DFT results

r2SCAN+rVV10 predicts that the reaction O-Si(NCO)3* + H2O → O-Si(NCO)2(OH)* + HNCO (co-reactant's ligand exchange; following O-H* + Si(NCO)4 → O-Si(NCO)3* + HNCO; the grafted Si is bonded to one O of the surface) on a-SiO2 surface with an areal OH density of 4.1 × 10¹⁴ cm⁻² (1.45 nm² supercell) (remark: one patch of a glass that a learned potential made; charges from the smooth valence density) has an AIM charge of the reacting Si atom in the transition structure of 3.21 e and an AIM charge of the reacting N atom in the transition structure of -1.62 e.